| Compound | System | Theory | Remark | BDE(0 K) [eV] |
|---|---|---|---|---|
| the gas-phase dissociation IrCp(CO)(NCMe) → Ir(CO)(NCMe) + Cp | NCMe: acetonitrile | B2GP-PLYP-D3(BJ)//ωB97X-D3(BJ) | not checked against measurements | 3.33 |
| the gas-phase dissociation SnH2Br2 → SnH2Br + Br | - | CCSD(T)//ωB97X-D3(BJ) | not checked against measurements | 3.31 |
| unimolecular decomposition of NbF₅(PH₃)(g) to NbF₄(PH₃)(g) and F(g) | - | B2GP-PLYP-D3(BJ)//ωB97X-D3(BJ) | not checked against measurements | 5.34 |
| gas-phase dissociation Zr(SiH3)(OMe)3 → Zr(OMe)3 + SiH3 | - | PBE0-D3(BJ)//ωB97X-D3(BJ) | not checked against measurements | 2.60 |
| unimolecular decomposition of ZnCl(OH)(g) to Zn(OH)(g) and Cl(g) | - | B2GP-PLYP-D3(BJ)//ωB97X-D3(BJ) | not checked against measurements | 4.41 |
| gas-phase dissociation SnCl3(OSiMe3) → SnCl3 + OSiMe3 | - | ωB97M-V//ωB97X-D3(BJ) | not checked against measurements | 3.88 |
| the gas-phase dissociation AlH(SMe) → Al(SMe) + H | - | PBE0-D3(BJ)//ωB97X-D3(BJ) | not checked against measurements | 1.83 |
| gas-phase dissociation TMCTS → C4H15O4Si4 (SMILES C[Si]1O[SiH](C)O[SiH](C)O[SiH](C)O1) + H | parent molecule: 2,4,6,8-tetramethylcyclotetrasiloxane | r²SCAN-D4//ωB97X-D3(BJ) | not checked against measurements | 3.83 |